amorphous In-Ga-Zn-O (In:Ga:Zn = 3:1:1), In atom (with a share of the trapped electrons; neighbours O at 2.14, 2.14 and 2.17 Å; nearest metal Ga at 2.65 Å; 1.52 Å from the defect) at an O vacancy (charge 0; the missing O was bonded to 1 In and 2 Ga; nearest metals In at 1.5 Å, Ga at 1.6 Å, Ga at 2.4 Å, Zn at 2.7 Å and In at 3.4 Å) by HSE06 ΔSCF on r2SCAN geometries (remark: not checked against measurements; a learned potential made the glass) -> core-level In 3d binding-energy shift (relative to its element's mean in the defect-free film) -0.05 eV
monoclinic hafnium(IV) oxide in P21/c, sulfur–tin defect pair (SO–SnHf), charge -1, spin 1/2, on the O site with 3 Hf at a mean 2.08 Å, about C1 symmetry, nucleus: O with 3 Hf at 2.14 to 2.22 Å, 1 Sn at 2.20 Å and 1 O at 2.46 Å, 2.2 Å from the atom with the most spin by r2SCAN on HSE06 geometries (remark: this charge is never the stable one) -> quadrupole coupling eQVzz/h of ¹⁷O -1.12 MHz, net spin on the atom (in its Voronoi cell) 0.095 electrons
S-doped GaAlAs2 (P-4m2, 1.4×10²¹ cm⁻³, 6.25% of As sites substituted), ordered alloy, periodically repeated neutral dopants, lattice constants fixed at the undoped r2SCAN values, no SOC by LAK on r2SCAN geometries (remark: the same calculation in HSE06 missed its lab check; the sampled k-points may miss some valleys) -> rise of the absorption edge (undoped host with as many electrons in jellium) 0.366 eV, optical effective mass (undoped host with as many electrons in jellium) 0.386 m_e, unscreened plasma energy (undoped host with as many electrons in jellium) 2.21 eV
4H-carborundum, boron–chlorine defect pair (BC–ClC), 4H polytype, charge -1, spin 1/2, on the hexagonal site of C and the quasi-cubic site of C, about C1 symmetry, nucleus: B with 4 Si at 1.86 to 1.93 Å, part of the defect, 5.34 Å from the atom with the most spin by r2SCAN on HSE06 geometries -> quadrupole coupling eQVzz/h of ¹¹B -0.38 MHz, net spin on the atom (in its Voronoi cell) 0.002 electrons
rhombohedral LaAlO3 in R-3c, Br migration by the interstitial mechanism, path: the lowest for long-range travel, charge +1 by PBEsol (remark: rough, as the host's stress is far from linear; a rival form or path lies close; an unconfirmed saddle; depends on the cell's size; not checked against measurements) -> lowest principal value of the saddle's elastic dipole less the ground state's orientation average (positive if it expands the crystal) -12.9 eV, middle principal value of the saddle's elastic dipole less the ground state's orientation average (positive if it expands the crystal) -4.5 eV, highest principal value of the saddle's elastic dipole less the ground state's orientation average (positive if it expands the crystal) 16.5 eV
wurtzite aluminium nitride in P63mc, lithium–sulfur defect pair (LiAl–SN), charge +1, spin 1, about Cs symmetry, nucleus: Al with 4 N at 1.88 to 1.90 Å, 4.62 Å from the atom with the most spin, mean of 2 alike by r2SCAN on HSE06 geometries (remark: the isotropic part lacks core polarization) -> isotropic ²⁷Al hyperfine coupling a 1.70 MHz, axial ²⁷Al hyperfine coupling b (A∥ = a + 2b) 0.51 MHz
amorphous Ga-Zn-O with Ga:Zn = 5:1, Ga atom (bonded to 4 O; 3.93 Å from the defect) at interstitial H (charge -1; as a hydroxyl; nearest metals Ga at 2.5 Å, Ga at 2.8 Å, Ga at 2.8 Å, Ga at 2.8 Å and Zn at 3.2 Å) by r2SCAN (remark: such values missed their lab check; a learned potential made the glass; metals trap two of the electrons) -> quadrupole coupling C_Q of ⁷¹Ga 16.6 MHz, field-gradient asymmetry η 0.62
Zn2SiO4 with an amorphous structure, reaction Si-O + H2 → Si-H + H-O of one molecule with one Si-O bond, one representative site: d(Si–O) = 1.6 Å, attacked Si neighbors 4 O, leaving O neighbors 1 Si + 2 Zn, ∠Si–O–X = 96°, 149° from this bond by PBE0-D3(BJ) on r2SCAN+rVV10 geometries (remark: barely checked against measurements; a learned potential made the glass; other bonds change too; probably about 0.2 eV too low, to judge by coupled cluster on molecules; the search is unsure in glasses with a metal; reducing the cations instead may be far more favourable; the attacked bond doesn't fully break) -> transition-state energy (relative to the free gas and the empty glass) 1.69 eV, activation barrier (from the molecule's lowest state beside the bond) 1.61 eV